First-principles data

Boltzmann equation in r²SCAN+U run on strontium manganese oxide (Sr7Mn4O15) (P21/c, #14), temperature: 600 finished: mean phonon Γ/ω at 600 K (r2SCAN+U BTE) = 6.59 %, off-diagonal share of the phonon thermal conductivity at 600 K in an r2SCAN+U BTE calculation = 59.57 %
Boltzmann equation in r²SCAN+U run on magnesium aluminum chromium oxide (MgAlCrO4) (Imma, #74), temperature: 600 finished: mean phonon Γ/ω at 600 K (r2SCAN+U BTE) = 1.38 %, off-diagonal share of the phonon thermal conductivity at 600 K in an r2SCAN+U BTE calculation = 4.28 %
Boltzmann equation in r²SCAN+U run on spinel MgCr2O4, temperature: 600 finished: mean phonon Γ/ω at 600 K (r2SCAN+U BTE) = 1.05 %, off-diagonal share of the phonon thermal conductivity at 600 K in an r2SCAN+U BTE calculation = 3.23 %